Simulation summary

formula, space group, functional, ρ_calc [g/cm³], avg. NN distance rNN [Å], unit-cell parameter a [Å], c-axis lattice parameter [Å], average distance from the Al site to its first coordination shell [Å]
trigonal Al6PAs3Sb2, P3m1, DFT-PBE, 4.587, 2.642, 3.759, 19.56, 2.701